At the DFT-r2SCAN level, substitutional nitrogen (N_O) near the interface in an amorphous HfO2-on-InGa3Zn2O8 stack, both layers amorphous (d_int = 0.6 Å (in a-InGa3Zn2O8, from interface #1)) (remark: one site in one model; the glass itself may hold the carrier; includes a wider rearrangement of the stack; an unsure charge correction; the same calculation in HSE06 missed its lab check) shows a defect level (+5/+3) above EV of a-InGa3Zn2O8 of 1.01 eV.